Simulation summary

MgAu5Al2 in Cmmm was studied in optPBE-vdW, where its mean density of states in a window of roughly ±0.4 eV centred on E_F equals 0.257 states/eV per atom and its largest normal-mode wavenumber at the simulation cell's Brillouin-zone center equals 264.8 cm⁻¹. Indium substituting for magnesium in Zr₂ScMgC in P4/mmm (1 in 8) was studied in r²SCAN+rVV10, where its mean density of states in a window of roughly ±0.4 eV centred on E_F equals 0.521 states/eV per atom. PtTe in R3̄m was studied in MS-PBEl, where its mean density of states in a window of roughly ±0.4 eV centred on E_F equals 0.435 states/eV per atom. Within r²SCAN+D3(BJ), a neutral Cu-on-Y antisite in YPt2Cu in P4/mmm (32-atom cell) is found to have a mean density of states in a window of roughly ±0.4 eV centred on E_F of 0.207 states/eV per atom.